First-principles data

r2SCAN+rVV10 predicts that Tl2GeSe3 in No. 2 has a V/N of 29.1 Å3/atom.

r²SCAN gives Ca13Hg2 in P-1 a V/N of 39.0 Å3/atom.

r2SCAN+rVV10 predicts that RbAlH2 in Cmcm has a V/N of 20.9 Å3/atom.

r2SCAN+U gives BiCoO5As in No. 2 a V/N of 13.4 Å3/atom.

r2SCAN+rVV10 gives Ni4Hf3As4 in No. 71 a V/N of 14.8 Å3/atom.

r²SCAN predicts that CoFe6Ge in No. 139 has a V/N of 12.0 Å3/atom.

r2SCAN+rVV10 gives MgDyRbSe3 in No. 63 a V/N of 29.2 Å3/atom.

r²SCAN predicts that Sc26HfN27F in F-43m (no spin) has a V/N of 11.4 Å3/atom.

r²SCAN predicts that Co15SiB16 in No. 8 has a V/N of 7.7 Å3/atom.

r²SCAN gives Mo3NbSc17O36 in No. 1 a V/N of 11.3 Å3/atom.

r2SCAN+rVV10 gives MoB4 in Immm a V/N of 8.5 Å3/atom.

r2SCAN+rVV10 predicts that MgY2BaO5 in No. 71 has a V/N of 13.6 Å3/atom.